First-principles data

When Tl3YNp2Te6 in C2/m is calculated with r2SCAN+rVV10 shifted to the HSE06 gap, the n(589 nm, E ⊥ ab) is 3.26, the RI at 589 nm (along b) is 3.54 and the refractive index na at 589 nm is 4.39.
When LiSrSbS₃ in P2₁/c is calculated with r2SCAN shifted to the HSE06 gap, the long-wavelength refractive index is 2.42, the ε∞ is 5.87, the refractive index at 589 nm is 2.63, the long-wavelength refractive-index anisotropy is 0.169, the birefringence at 589 nm is 0.213 and the absorption threshold for vertical transitions at α = 1 μm⁻¹ is 2.69 eV.